Calculated properties

Crystal & Symmetry & System & Theory & Remark & Result \\
\hline
reaction AlH2(CH3)* → AlH2* + CH3* on Al/Cu-terminated η2-CuAl(001) (axes b < c < a) & - & - & rev-vdW-DF2 & this method puts whole depositions too far uphill & reaction energy (each species adsorbed separately) 0.14 eV \\
diantimony tritelluride & R-3m & tetradymite structure, sheared along [1-100] on (0001), remaining stresses zero & r²SCAN+rVV10 & - & stiffness of the softest long-wavelength acoustic wave (at 4.4% shear strain) 3.1 GPa \\
S on O's site near the interface of amorphous HfO2 on monolayer MoS2 & - & 5.5 Å into the amorphous HfO2 from interface 2, at a site bonded to 3 Hf, Fermi level at the VBM of monolayer MoS2, against orthorhombic S8 and O2 molecules & HISS & one site in one model; not converged with the cell's size; its depth differs with its charge; not checked against measurements & formation energy (charge +4) -2.02 eV; formation energy (charge +2) 0.92 eV \\
β-Si3N4(0001) with 6.0 NH2 and 6.0 NH per nm² & - & band of the Si-N stretch of NH2 bonded to Si (the higher in wavenumber of 2 such; 2 modes per cell) at the reacting site after the step N-H* + Hf(NEtMe)4 → N-Hf(NEtMe)3* + HNEtMe, 1.5 nm² cell & GGA-PBEsol & the product may have lower forms & mean length of the stretching bonds 1.723 Å \\
amorphous In-Zn mixed oxide with a molar In-to-Zn ratio of 5:1 & - & O atom (bonded to 3 In; 3.35 Å from the defect) at interstitial H (charge +1; as a hydroxyl; nearest metals Zn at 2.4 Å, In at 2.6 Å, In at 2.7 Å, In at 3.0 Å and In at 3.1 Å) & r²SCAN & not checked against measurements; a learned potential made the glass; without the cell's charged background, about 0.2 eV higher per unit of positive charge; with the core hole its sign may differ & initial-state O 1s binding-energy shift (relative to its element's mean in the defect-free film) 0.14 eV; initial-state O 1s binding-energy shift (relative to the same atom without the defect) 0.23 eV \\
MgO & Fm-3m & Zr on Mg's site, net spin 1 μB at charge +1 and 2 μB at charge 0 & DD-r²SCAN & such values missed their lab check & emission width at 0 K (hole capture at charge 0) 0.76 eV \\
elemental silicon-I & - & defect pair of Bi at a substitutional site and the C interstitial, most stable geometry for each charge state & HSE & - & change in formation energy at a hydrostatic volume change of -1.5% (charge +1, Fermi level at the valence band top) 225 meV; change in formation energy at a hydrostatic volume change of +1.5% (charge +1, Fermi level at the valence band top) -219 meV; change in formation energy at -2% biaxial strain in the (001) plane in the most favourable orientation (charge +1, Fermi level at the valence band top) 115 meV; change in formation energy at +2% biaxial strain in the (001) plane in the most favourable orientation (charge +1, Fermi level at the valence band top) -427 meV; change in formation energy at -1% strain under uniaxial stress along [110] in the most favourable orientation (charge +1, Fermi level at the valence band top) 39 meV; change in formation energy at +1% strain under uniaxial stress along [110] in the most favourable orientation (charge +1, Fermi level at the valence band top) -115 meV \\
the reaction Mo(cyclo[C(CHCH3)CHCHCHCHCH])* → Mo* + cyclo[C(CHCH3)CHCHCHCHCH]* on Mo(110) & - & - & harmonic transition-state theory on r²SCAN+rVV10//rev-vdW-DF2 & the same calculation in rev-vdW-DF2 missed its lab check on barriers; an adsorbate's ring lies on the surface, and has nearly left its metal; close to its periodic image, so may depend on the cell's size & log10 of the forward rate constant in s⁻¹ (200 °C) 6.5; log10 of the forward rate constant in s⁻¹ (300 °C) 7.7; log10 of the forward rate constant in s⁻¹ (400 °C) 8.5 \\
zinc-blende GaAs & F-43m & O on As's site next to Se on As's site, charge +1, spin 1/2, about Cs symmetry, nucleus: As with 4 Ga at 2.45 to 2.47 Å, 10.24 Å from the atom with the most spin & HSE & this charge is never the stable one; the isotropic part lacks core polarization; in a test radical the isotropic part was over 25% off the all-electron value & isotropic ⁷⁵As hyperfine coupling a 7.23 MHz; axial ⁷⁵As hyperfine coupling b (A∥ = a + 2b) 1.59 MHz \\
BN & F-43m & B on N's site, net spin 1 μB at charge -1 and 0 μB at charge -2 & r²SCAN + one-dimensional multiphonon theory with HSE06 coupling & the carrier changes its orbital on the way; from an extrapolated curve; other routes probably dominate; such values missed their lab check badly, and real capture can be far faster & direct multiphonon capture cross-section at 300 K (hole capture at charge -2) 5.8e-21 cm² \\
MoSi2(10-11) surface reaction SiI2OH* → SiIOH* + I* (hexagonal crystal structure, Si-terminated slab) & - & - & rev-vdW-DF2 & the barrier may be too low, as DFT didn't follow the whole path & Si-I distance in the transition state (breaking bond) 3.37 Å; magnitude of the transition state's imaginary frequency (rigid slab) 47 cm-1; net Bader charge on the adsorbate in the transition state -0.61 e; zero-point correction to the forward barrier -0.02 eV \\
indium vacancy near the Al2O3/In0.5Ga0.5As(110) interface & - & distance 2.6 Å into In0.5Ga0.5As from interface 2, (110) lower face of In0.5Ga0.5As meeting Al2O3, site coordinated by 4 As & HSE & one site in one model; one charge is only metastable; includes a wider rearrangement of the stack; the defect moves or rebonds away from this site; not converged with the cell's size; an unsure charge correction; this method missed its lab check; includes rebonding & vertical level above valence band of In0.5Ga0.5As (charge 0 to -1) 0.94 eV; relaxation energy after the vertical transition (charge 0 to -1) 2.27 eV; mass-weighted displacement ΔQ between the charge states (0/-1) 32.5 amu^½ Å \\
amorphous In-Ga-Zn oxide (In:Ga:Zn = 3:2:1) & - & O atom (bonded to 1 In and 2 Ga; 3.19 Å from the defect) at an O vacancy holding one H (charge -1; as H on metal; the missing O was bonded to 2 In and 2 Ga; nearest metals Ga at 1.6 Å, In at 2.1 Å, Ga at 2.2 Å, In at 2.8 Å and Zn at 3.4 Å) & r²SCAN & not checked against measurements; a learned potential made the glass; it may ionize in a larger cell; metals trap two of the electrons, and in HSE06 such forms are almost never as stable as charge +1; without the cell's charged background, about 0.2 eV higher per unit of positive charge; with the core hole its sign may differ & initial-state O 1s binding-energy shift (relative to its element's mean in the defect-free film) 0.33 eV; initial-state O 1s binding-energy shift (relative to the same atom without the defect) -0.31 eV \\
trinickel silicide & Pm-3m & L1_2 structure, uniaxial tension along [100], all other stress components relaxed & r²SCAN & not checked against measurements; run without spin, though a magnetic state lies lower at the highest stress; in r2SCAN an instability sets in before the peak & engineering tensile strain at the peak stress 30 % \\
corundum (aluminum(III) oxide) & - & C replacing O, net spin moment: 1 μB for charge +5, 0 μB for charge +4, metastable defect configuration for charge +4 & HISS & it has rearranged away from the named sites; one charge is never the lowest (negative U); the same atoms are lower as another defect; an unsure charge correction; such values missed their lab check & vertical emission energy if radiative (electron capture at charge +5) 5.55 eV; vertical photoionization energy (hole release from charge +5) 3.90 eV \\
alpha-quartz silicon(IV) oxide & - & defect pair of Zr replacing Si and the Cu interstitial, most stable geometry for each charge state & HSE & not checked against measurements & lowest principal value of the elastic dipole (positive if it expands the crystal) (charge +1, Fermi level at the valence band top) 0.9 eV; middle principal value of the elastic dipole (positive if it expands the crystal) (charge +1, Fermi level at the valence band top) 4.1 eV; highest principal value of the elastic dipole (positive if it expands the crystal) (charge +1, Fermi level at the valence band top) 11.6 eV \\
low-density amorphous InGaZnO4 (5.24 g/cm³) & - & O atom (neighbours Ga at 1.84 Å (which has 4 O), Zn at 1.87 Å (3 O), Zn at 1.90 Å (3 O); 3.25 Å from the defect) at an O vacancy with one H 2.5 Å away (charge -1; as H on metal; the missing O was bonded to 1 In and 2 Zn; the metals nearest to the vacant site are Zn at 1.2 Å, In at 1.9 Å, Zn at 2.8 Å, Ga at 3.1 Å and Ga at 3.4 Å) & HSE06 ΔSCF on r²SCAN geometries & not checked against measurements; a learned potential made the glass; metals trap two of the electrons, and in HSE06 such forms are almost never as stable as charge +1; without the cell's charged background, about 0.2 eV higher per unit of positive charge & core-level O 1s binding-energy shift (relative to its element's mean in the defect-free film) 0.82 eV \\
wurtzite ZnS alloyed with Mg at 41.7% of the cation sites & - & zero stress, single Zn28Mg20S48 SQS, homogeneous polarization switching via the nonpolar h-BN-like phase & r²SCAN+rVV10 & not checked against measurements & switching barrier 228.7 meV per formula unit; energy of the reversed state relative to the start, with the dopants left in place -0.1 meV per formula unit \\
interstitial H near the Al2O3/In-terminated InP(001) interface & - & 0.7 Å into the amorphous Al2O3 from interface 2, the lower cation-terminated (001) face of InP against Al2O3, bonded to 1 O at charge +1, bonded to 1 In at charge -1 & HISS & one site in one model; a metastable level in HSE06; the H stays a proton, with its electrons on the stack's own atoms; the same calculation in HSE06 missed its lab check & transition level above valence band of InP (0/-1) 1.21 eV \\
gas-phase reaction Sn(CH3)(NH2)3 + NH3 → Sn(NH2)4 + CH4 & - & - & CCSD(T)//ωB97X-D3(BJ) & the same calculation in ωB97M-V missed its lab check on activation energies; its basis overbinds saddles with such heavy atoms, so the barrier is probably too low & activation enthalpy at 298 K (from separated reactants, singlet path) 151.1 kJ/mol \\
H_i near the interfaces of HfO2 with a SiO2 interlayer on Si(001) & - & 1.3 Å into the amorphous HfO2 from interface 3, the second SiO2/HfO2 interface, bound to 1 oxygen atoms in charge +1, to 2 hafnium atoms in charge -1 & HSE & one site in one model; includes a wider rearrangement of the stack; not converged with the cell's size; this method missed its lab check & transition level above valence band of Si (+1/-1) 0.40 eV; transition level below conduction band of Si (+1/-1) 0.73 eV; transition level above valence band of amorphous HfO2 (+1/-1) 3.62 eV; transition level below conduction band of amorphous HfO2 (+1/-1) 1.94 eV; transition level above valence band of amorphous SiO2 (+1/-1) 4.26 eV; transition level below conduction band of amorphous SiO2 (+1/-1) 3.22 eV \\
S-substituted AlN (P63mc, N-site dopant fraction 2.78%, dopant concentration 1.3×10²¹ cm⁻³) & - & neutral-dopant supercell, cell held at the pristine r2SCAN lattice, mirror-only site symmetry, spin-orbit coupling omitted & HSE06 on r²SCAN geometries & not checked against measurements; one dopant per cell can't show mixed charge states & number of free carriers per dopant in the host's bands 0.00 \\
trimolybdenum silicide & Pm-3n & Ag replacing Mo & r²SCAN & - & Bader charge of Ag -0.34 e; magnetic moment of Ag 0 μB; relaxation volume 3.3 Å³; shortest Ag-Mo distance 2.54 Å; shortest Ag-Si distance 2.74 Å \\
gas-phase protolysis NiCp2 + CH3SH → Ni(CH3S)Cp + CpH & - & - & PBE0-D3(BJ)//ωB97X-D3(BJ) & the same calculation in ωB97M-V missed its lab check on transition metals' reaction enthalpies & reaction enthalpy at 298 K 59.8 kJ/mol \\
gaseous SeBr4 & - & name: selenium tetrabromide & binary-encounter-Bethe (BEB) theory on G0W0 levels//ωB97X-D3(BJ) & this method missed its lab check & peak total electron-impact ionization cross section 22.0 Å² \\
C54 TiSi2 (113) twin boundary with Ta substituting for Si & - & solute coverage 1.4 nm⁻², axes a < b < c & PBEsol + Landauer transport & the same calculation in r2SCAN missed its lab check on pure metals' clean boundaries; may not be converged & specific resistance added to the clean boundary's 0.060 fΩ m²; specific resistance 1.72 fΩ m²; mean electron reflection probability 50.8 %; Landauer conductance per area 0.2952 ×10¹⁵ S/m² \\
W-substituted CaTiO3 perovskite (1 W replacing Ti, 1 Ca vacancy, 8-f.u. cell) & - & minimum-energy configuration among those examined, symmetry P1, at zero applied stress & r²SCAN+rVV10 & not checked against measurements & mean bond length of Ca 2.464 Å; shortest bond of Ca 2.306 Å; effective coordination number of Ca 7.8; largest displacement of Ca from its ideal site 0.33 Å; mean bond length of Ti 1.946 Å; shortest bond of Ti 1.816 Å \\
interstitial H near the interface of pseudomorphic Al0.5Ga0.5N on GaN(0001) & - & 6.3 Å into the Al0.5Ga0.5N from interface 1, the Ga face, (0001), of GaN against Al0.5Ga0.5N, bonded to 1 Ga + 1 N at charge +1, bonded to 2 Al + 1 Ga at charge -1, Fermi level at the VBM of GaN, against H2 molecules & r²SCAN & one site in one model; the H stays a proton, with its electrons on the stack's own atoms; not checked against measurements & formation energy (charge 0) 2.90 eV \\
abstraction VCl4(g) + CH3(g) → VCl3(g) + CH3Cl(g) & - & - & PW6B95-D3(BJ)//ωB97X-D3(BJ) & the same calculation in ωB97M-V missed its lab check on transition metals' reaction enthalpies & reaction enthalpy at 298 K -70.1 kJ/mol \\
Ge(100)-p(2×2) (clean, buckled dimers) & - & N atom (bonded to H, N and C) of intact adsorbed benzotriazole, adsorption density 0.78 nm⁻² & r²SCAN ΔSCF on r²SCAN+rVV10 geometries & not checked against measurements; less sure, as electrons probably drifted into a level that the hole pulls down & core-level N 1s binding-energy shift (relative to N bonded to H, C and N in gaseous benzotriazole) -0.48 eV; final-state (screening) part of the N 1s shift (relative to N bonded to H, C and N in gaseous benzotriazole) -2.17 eV \\
thermal ALD of TiN on N/Ti-terminated TiN(100) from TiCpCl3, then NH3 & - & doses: 10 Pa for 2 s then 100 Pa for 10 s, with 5 s purges & a mean-field microkinetic model on optB88-vdW//rev-vdW-DF2 (worse than guessing on published processes) & this model missed its lab check; the model lacks some of a nitride's states, so a lack of growth may be false; the model has no sink for the precursor's carbon, so any that stays limits growth; no growth of TiN; that may be false, as this functional puts deposition too far uphill & net N growth per cycle (100 °C) 0.00 atoms/nm²; net Ti growth per cycle (100 °C) 0.00 atoms/nm²; net N growth per cycle (200 °C) 0.00 atoms/nm²; net Ti growth per cycle (200 °C) 0.00 atoms/nm²; net N growth per cycle (300 °C) 0.00 atoms/nm²; net Ti growth per cycle (300 °C) 0.00 atoms/nm² \\
step in which adsorbed cyclo[C(CH2CH3)(SiI2)CHCHCHCH] gives up I to the mixed Ni/Si-terminated NiSi(010) surface (axes b < a < c), leaving cyclo[C(CH2CH3)(SiI)CHCHCHCH]* & - & - & r²SCAN+rVV10//rev-vdW-DF2 & the same calculation in rev-vdW-DF2 missed its lab check & activation barrier from the adsorbed reactant 0.31 eV \\